Computed values

Crystal  Space group  Theory  Result
rhombohedral Cs₄BeAsP  R3m  PET-OMAD-S (machine-learned potential)  isotropic shear modulus μ (Hill approximation) 6.13 GPa; Hill Young's modulus E_H 16.19 GPa; maximum zone-centre phonon frequency ω_max of the modelled cell 810.4 1/cm; mixing energy relative to Cs₄BeP₂ and Cs₄BeAs₂ in the R3̄m structure 0.276 meV atom⁻¹; Poisson's ratio (Hill) 0.320; longitudinal wave speed c_L in a polycrystal 2.452 km s⁻¹
InGaS2  C2/m  MACE-MPA-0+D3(BJ) (machine-learned potential)  isotropic shear modulus μ (Hill approximation) 23.78 GPa; Hill Young's modulus E_H 57.77 GPa; maximum zone-centre phonon frequency ω_max of the modelled cell 327.2 1/cm; mixing energy relative to GaS and InS in the R3̄m structure 16.70 meV atom⁻¹; Poisson's ratio (Hill) 0.215
rhombohedral Ba₂AuO₂Br  R3̄m  SevenNet-l3i5 (machine-learned potential)  isotropic shear modulus μ (Hill approximation) 11.19 GPa; Hill Young's modulus E_H 30.61 GPa; C11 62.70 GPa; C12 33.79 GPa; C13 25.74 GPa; C33 55.30 GPa
AlGa3O4  C2  DFT-PBEsol  isotropic shear modulus μ (Hill approximation) 52.31 GPa; Hill Young's modulus E_H 133.6 GPa; maximum zone-centre phonon frequency ω_max of the modelled cell 670.0 1/cm; mixing energy relative to GaO and AlO in the Immm structure -25.17 meV atom⁻¹; Poisson's ratio (Hill) 0.277; longitudinal wave speed c_L in a polycrystal 6.011 km s⁻¹
monoclinic Al₅GaPAs₂Sb₃  Cm  MACE-MPA-0 (machine-learned potential)  isotropic shear modulus μ (Hill approximation) 29.51 GPa; Hill Young's modulus E_H 76.37 GPa; maximum zone-centre phonon frequency ω_max of the modelled cell 390.3 1/cm; mixing energy relative to Ga₆PAs₂Sb₃ and Al₆PAs₂Sb₃ in the Cm structure 6.124 meV atom⁻¹; Poisson's ratio (Hill) 0.294; Vickers hardness (empirical model) 4.456 GPa
triclinic ordered Sr₁.₅Ca₀.₅Al₂O₅  P1  rigid-ion Morse (force field)  isotropic shear modulus μ (Hill approximation) 43.14 GPa; Hill Young's modulus E_H 114.8 GPa; maximum zone-centre phonon frequency ω_max of the modelled cell 815.4 1/cm; Poisson's ratio (Hill) 0.331; longitudinal wave speed c_L in a polycrystal 6.316 km s⁻¹; speed of sound (shear waves, polycrystal) 3.175 km s⁻¹
FeNiGa6  Pmn21  MACE-MPA-0 (machine-learned potential)  isotropic shear modulus μ (Hill approximation) 45.71 GPa; Hill Young's modulus E_H 116.7 GPa; maximum zone-centre phonon frequency ω_max of the modelled cell 297.0 1/cm; mixing energy relative to NiGa₃ and FeGa₃ in the P42/mnm structure -7.697 meV atom⁻¹; Poisson's ratio (Hill) 0.277; longitudinal wave speed c_L in a polycrystal 4.639 km s⁻¹
orthorhombic HgZn₂SSe₂  Imm2  PET-OMat-S (machine-learned potential)  isotropic shear modulus μ (Hill approximation) 23.21 GPa; Hill Young's modulus E_H 60.91 GPa; Poisson's ratio (Hill) 0.312; longitudinal wave speed c_L in a polycrystal 3.809 km s⁻¹; speed of sound (shear waves, polycrystal) 1.990 km s⁻¹; Debye temperature Θ_D from the average sound velocity 227.9 K
GaAl2Te3  C2/m  MACE-MPA-0+D3(BJ) (machine-learned potential)  isotropic shear modulus μ (Hill approximation) 13.44 GPa; Hill Young's modulus E_H 33.59 GPa; Poisson's ratio (Hill) 0.249
tetragonal Zn₂PBr  I4̄2d  DFT-PBEsol  isotropic shear modulus μ (Hill approximation) 19.25 GPa; Hill Young's modulus E_H 51.01 GPa; C11 61.08 GPa; C12 40.96 GPa; C13 40.05 GPa; C33 75.10 GPa
triclinic ordered Mg₀.₅Cd₀.₂₅Hg₀.₂₅Te₀.₅Se₀.₅  P1  PET-OMAD-S (machine-learned potential)  isotropic shear modulus μ (Hill approximation) 12.02 GPa; Hill Young's modulus E_H 32.91 GPa; maximum zone-centre phonon frequency ω_max of the modelled cell 279.8 1/cm; mixing energy relative to Mg₂CdHgTe₄ and Mg₂CdHgSe₄ in the I4̄ structure 5.931 meV atom⁻¹; Poisson's ratio (Hill) 0.369; longitudinal wave speed c_L in a polycrystal 3.311 km s⁻¹
Ir4Cu3Ni  Fmm2  PET-OMat-S (machine-learned potential)  isotropic shear modulus μ (Hill approximation) 85.28 GPa; Hill Young's modulus E_H 227.5 GPa; maximum zone-centre phonon frequency ω_max of the modelled cell 232.9 1/cm; mixing energy relative to IrNi and IrCu in the Pmmn structure 11.07 meV atom⁻¹; Poisson's ratio (Hill) 0.334; longitudinal wave speed c_L in a polycrystal 4.639 km s⁻¹